Computed values

compound & case & method & remark & result \\
\hline
an isolated pair of neutral Ca and Nb atoms & lowest electronic state found, head-on collision, by centre-of-mass energy & scalar-relativistic r²SCAN & not checked against measurements & turning-point distance for a collision energy of 1000 eV 0.567 Å; turning-point distance for a collision energy of 3000 eV 0.3884 Å \\
an isolated pair of neutral Se and Sn atoms & lowest electronic state found, head-on collision, by centre-of-mass energy & scalar-relativistic r²SCAN & not checked against measurements & turning-point distance for a collision energy of 1 eV 1.808 Å; turning-point distance for a collision energy of 3 eV 1.750 Å; turning-point distance for a collision energy of 10 eV 1.615 Å; turning-point distance for a collision energy of 30 eV 1.414 Å; turning-point distance for a collision energy of 100 eV 1.144 Å; turning-point distance for a collision energy of 300 eV 0.907 Å \\
an isolated pair of neutral P and Ti atoms & lowest electronic state found, head-on collision, by centre-of-mass energy & scalar-relativistic ωB97M-V & not checked against measurements & turning-point distance for a collision energy of 1000 eV 0.4471 Å; turning-point distance for a collision energy of 3000 eV 0.292 Å \\
two-atom system of uncharged Co and Ir in free space & collision: head-on, energy: CM frame, electronic state: lowest found & scalar-relativistic Hartree-Fock & not checked against measurements & turning-point distance for a collision energy of 300 eV 0.858 Å; turning-point distance for a collision energy of 1000 eV 0.649 Å; turning-point distance for a collision energy of 3000 eV 0.4735 Å \\
an isolated pair of neutral P and Ni atoms & lowest electronic state found, head-on collision, by centre-of-mass energy & scalar-relativistic PBE0 & not checked against measurements & turning-point distance for a collision energy of 1 eV 1.565 Å; turning-point distance for a collision energy of 3 eV 1.482 Å; turning-point distance for a collision energy of 10 eV 1.316 Å; turning-point distance for a collision energy of 30 eV 1.109 Å; turning-point distance for a collision energy of 100 eV 0.876 Å; turning-point distance for a collision energy of 300 eV 0.681 Å \\
two-atom system of uncharged Ge and Pd in free space & collision: head-on, energy: CM frame, electronic state: lowest found & scalar-relativistic ωB97M-V & not checked against measurements & turning-point distance for a collision energy of 1 eV 1.774 Å; turning-point distance for a collision energy of 3 eV 1.694 Å; turning-point distance for a collision energy of 10 eV 1.541 Å; turning-point distance for a collision energy of 30 eV 1.346 Å; turning-point distance for a collision energy of 100 eV 1.104 Å; turning-point distance for a collision energy of 300 eV 0.869 Å \\
two-atom system of uncharged Si and Ta in free space & collision: head-on, energy: CM frame, electronic state: lowest found & scalar-relativistic MP2 & not checked against measurements; lacks spin-orbit coupling, which matters here; less sure, as one determinant describes the pair poorly & turning-point distance for a collision energy of 1 eV 1.759 Å; turning-point distance for a collision energy of 3 eV 1.684 Å \\
two-atom system of uncharged N and Hf in free space & collision: head-on, energy: CM frame, electronic state: lowest found & scalar-relativistic PBE0 & not checked against measurements & turning-point distance for a collision energy of 300 eV 0.655 Å; turning-point distance for a collision energy of 1000 eV 0.4553 Å; turning-point distance for a collision energy of 3000 eV 0.3066 Å \\
two-atom system of uncharged He and Pt in free space & collision: head-on, energy: CM frame, electronic state: lowest found & scalar-relativistic PBE0 & not checked against measurements; lacks spin-orbit coupling, which matters here & turning-point distance for a collision energy of 1 eV 1.480 Å; turning-point distance for a collision energy of 3 eV 1.285 Å; turning-point distance for a collision energy of 10 eV 1.080 Å; turning-point distance for a collision energy of 30 eV 0.882 Å; turning-point distance for a collision energy of 100 eV 0.660 Å \\
an isolated pair of neutral V and Ge atoms & lowest electronic state found, head-on collision, by centre-of-mass energy & scalar-relativistic CCSD(T) & not checked against measurements & turning-point distance for a collision energy of 3000 eV 0.374 Å \\
an isolated pair of neutral He and Bi atoms & lowest electronic state found, head-on collision, by centre-of-mass energy & scalar-relativistic MP2 & not checked against measurements; lacks spin-orbit coupling, which matters here & turning-point distance for a collision energy of 1 eV 2.162 Å; turning-point distance for a collision energy of 3 eV 1.703 Å; turning-point distance for a collision energy of 10 eV 1.275 Å; turning-point distance for a collision energy of 30 eV 0.997 Å; turning-point distance for a collision energy of 100 eV 0.720 Å \\
two-atom system of uncharged Ar and Re in free space & collision: head-on, energy: CM frame, electronic state: lowest found & scalar-relativistic LDA & not checked against measurements & turning-point distance for a collision energy of 300 eV 0.836 Å; turning-point distance for a collision energy of 1000 eV 0.600 Å; turning-point distance for a collision energy of 3000 eV 0.4253 Å \\